DFT results

| Crystal | Space group | Method | Optical absorption per unit volume of a small spherical particle in water between 400 and 700 nm [μm²/μm³] | Optical absorption per unit volume of a small spherical particle in water between 700 and 1350 nm [μm²/μm³] |
|---|---|---|---|---|
| In2Pd2Mg | P-3m1 | r²SCAN | 21 | 6.9 |
| NiTlO3 | Pnma | r2SCAN+U | 16 | 12 |
| La4Pd2Cu5 | P2/m | r²SCAN | 20 | 5.9 |
| AlAu3Sr4 | Pmm2 | r²SCAN | 39 | 7.3 |
| Ga12PtTb4 | Im-3m | r²SCAN | 11 | 3.7 |
| AgIrMg2 | P4/mmm | r²SCAN | 21 | 4.0 |
| Zr6SiAs2 | P-62m | r²SCAN | 17 | 3.1 |
| ZnCa2Sb2 | Ibam | r2SCAN+rVV10 | 7.0 | 0.73 |